DFT results

[r2SCAN meta-GGA] Au6Pd3Mn [P-1, #2]: minimum palladium–gold bond distance d_min = 2.79 Å, minimum manganese–palladium bond distance d_min = 2.80 Å, Au–Au nearest-neighbor distance = 2.82 Å